r²SCAN predicts that carbon trapped by the oxygen vacancy in ruthenium dioxide in P4_2/mnm (C next to 3 Ru) (remark: run without spin, though r2SCAN would give the crystal moments) has a net Bader charge of carbon of -0.47 e and a QTAIM atomic basin volume of C of 10.1 Å^3. r²SCAN gives C_i in rhodium silicide in Pnma (another low site, C next to 1 Si and 3 Rh, 1.50 Å from the nearest ideal Si site) a net Bader charge of carbon of -1.12 e and a QTAIM atomic basin volume of C of 9.6 Å^3.